| Compound | Functional | Remark | Work of separation [J/m^2] |
|---|---|---|---|
| hcp-Ti symmetric tilt GB, GB plane (10-16), tilt axis [1-210] | RPBE | not checked against measurements | 3.01 |